First-principles data

Re (P63/mmc), mode I cleavage on (10-11), cut between atomic planes 1.75 Å apart, reconstructed in a cell of 5.24 × 5.51 Å at 105° by r²SCAN+rVV10 on r²SCAN geometries (remark: not checked against measurements; in r2SCAN the structure is unstable, or nearly so, even before it's strained) => work of cleavage into two relaxed surfaces with the energetically most favourable structure found at the r2SCAN level 7.84 J/m^2
Mo (bcc) sigma-5 (210)[001] symmetric tilt boundary containing La, one solute atom per 0.89 nm² by DFT (PBEsol) (remark: only its sign in r2SCAN was checked against measurements) => Rice-Wang ΔW_sep per solute, no solute migration to a better surface site after cleavage (< 0 embrittling) -1.83 eV
adsorbate-free In2O3(111) in the bixbyite structure, O atom (bonded to C, and to 2 In of the surface) of intact adsorbed HCOOH, coverage 0.56 per nm² by r²SCAN on r²SCAN+rVV10 geometries (remark: at best metastable, as a reacted form is lower; a bond of the surface opens) => Bader charge on O in the ground state -1.23 e, Bader charge of O with the core hole (hole charge included) -0.75 e, Bader electrons gained by the adsorbate upon core-hole creation (overestimates the charge transfer) 0.41
amorphous gallium zinc oxide with an atomic Ga:Zn ratio of 1:5, Ga atom (bonded to 4 O at 1.84 to 1.89 Å), defect-free, quenched sample 4 by HSE06 on r²SCAN geometries (remark: such values missed their lab check; a learned potential made the glass) => quadrupole interaction constant C_Q of the ⁷¹Ga nucleus 11.7 MHz
Ti2AlC (P63/mmc), P trapped at a vacancy of Ti, P next to 5 Ti and 7 Al, one Al atom moved from its own site to a site of Ti, including the vacancy's formation, P taken from PH3 with release of H2, removed Ti referred to the pure element by RPBE on rescaled r²SCAN geometries (remark: not checked against measurements) => E_sol (no ZPE) 1.41 eV, solution energy including r2SCAN zero-point energy 1.21 eV
elementary reaction Hacac* → acac* + H* at the Al/Ru-terminated (110) face of RuAl, Hacac: acetylacetone (enol), acac: acetylacetonate by r²SCAN+rVV10//rev-vdW-DF2 (remark: the same calculation in rev-vdW-DF2 missed its lab check; the slab's lower magnetic state isn't used) => activation energy from the adsorbed reactant 0.44 eV, transition-state energy referenced to the vapour-phase reactant -1.57 eV
Ge-I, (Bi(Ge)–C(Ge)) defect complex, at the measured lattice, charge 0, spin 1/2, about C3v symmetry, nucleus: Ge with 4 Ge at 2.45 Å, 10.5 Å from the atom with the most spin, mean of 3 alike by PBEsol on HSE06 geometries => local spin population from Voronoi analysis 0.009 electrons
zinc-blende CSi, Cu(C), neutral, 3 unpaired electrons, 1e20 defects/cm³ by HSE06 (partly with r²SCAN force constants) + T-matrix and Boltzmann transport (remark: the same calculation in r2SCAN missed its lab check; leaves out scattering by the defect's spin or reorientation; may not be converged in the phonon mesh; from a small supercell, whose images affect the defect strongly) => suppression of the phonon thermal conductivity at room temperature 61 %, additional thermal resistivity at room temperature 2.8 m K/kW
interstitial-type O defect near the interface of an orthorhombic Hf0.5Zr0.5O2(100) layer on non-crystalline SiO2, 0.2 Å into the orthorhombic Hf0.5Zr0.5O2 from interface 1, bonded to 1 Hf + 2 Zr at charge +1, bonded to 1 Hf + 2 Zr at charge -2 by hybrid DFT (HSE06) (remark: one site in one model; the defect moves or rebonds away from this site) => total spin moment in charge state -1 1 μ_B, shortest bond length of the O atom, to Zr, charge state -1 2.112 angstrom, partial charge of the oxygen atom from intrinsic atomic orbitals, charge state -1 -0.70 e, largest atomic Hirshfeld spin population, on O, charge state -1 0.62 μ_B
wurtzite GaN (P63mc), (Cd(Ga)–S(N)) defect complex, charge +1, spin 1/2, about C1 symmetry, nucleus: Ga with 4 N at 1.94 Å, 1.94 Å from the atom with the most spin by hybrid DFT (HSE06) => ⁶⁹Ga nuclear quadrupole coupling eQV_zz/h 10.4 MHz, quadrupole asymmetry parameter 0.54, local spin population from Voronoi analysis -0.006 electrons, N_s↑ − N_s↓ in the atom's PAW sphere -0.005 electrons, l = 1 component of the spin population in the atom's PAW sphere -0.008 electrons, N_d↑ − N_d↓ in the atom's PAW sphere 0.009 electrons
HfO2:La (Pca2₁, 6.25% cation-site substitution, 1.56% of O sites vacant for charge balance), (111) film at +3% biaxial strain, one quasi-random Hf30La2O63 cell, uniform polarization reversal with oxygen crossing the cation planes, through Pbcm by DFT (PBEsol) (remark: the same calculation in r2SCAN+rVV10 missed its lab check; real films switch at far lower fields) => forward-switching intrinsic E_c, from the steepest gradient of the energy–polarization path 19.7 MV/cm, theoretical intrinsic coercivity from the steepest slope of the polarization-reversal path, backward 18.7 MV/cm
a-Al2O3-coated a-InGaZn4O7, added F atom (bonded to 1 Al at 1.84 Å and 2 Zn at 2.07 to 2.21 Å; 0.3 Å into the amorphous Al2O3 from the interface) at an O vacancy with added F (charge +1; 0.3 Å into the amorphous Al2O3 from the interface) in a stack by PBEsol ΔSCF on HSE06 geometries (remark: atoms' shifts narrowly missed their lab check; one small model of the interface) => core-level F 1s binding energy (on a scale that puts the mean O 1s line of the amorphous Al2O3 at 531 eV, calibrated to one measured line of each element) 686.04 eV